crystal & space group & case & method & result \\
\hline
Hf$_4$AgSnN$_2$ & P$\bar{6}$m2, #187 & - & r2SCAN & formation energy -1.02 eV per atom \\
CuBiSe$_2$ & R3m, #160 & - & r2SCAN & volume 27.9 Å³ per atom \\
SrO$_2$ & C2/c, #15 & (001) biaxial strain, ε = -1.5% & HSE06 & calculated smallest direct gap 5.453 eV \\
Sn$_3$GeSi & R3m, #160 & - & PBEsol & elastic constant C44 26.31 GPa; Poisson's ratio (Hill average) 0.271; Vickers hardness (empirical estimate) 4.260 GPa; longitudinal speed of sound in a polycrystal 4.151 km/s; transverse speed of sound in a polycrystal 2.328 km/s; elastic Debye temperature 250.7 K \\
Ca$_3$Sn$_2$PbTe$_6$ & C2/m, #12 & - & HSE06 & formation energy -1.09 eV per atom \\
Y$_2$AgF$_8$ & C2/m, #12 & - & PBEsol & lowest optical phonon at the zone centre (negative if imaginary) 65.49 cm⁻¹ \\
Ge & P4$_3$2$_1$2, #96 & (001) biaxial strain, ε = +3% & HSE06 & calculated band gap 0.51 eV \\
Zr2NiSi & P21/m & - & BLYP & density of states within about 0.2 eV of the Fermi level 1.029 states/eV per atom \\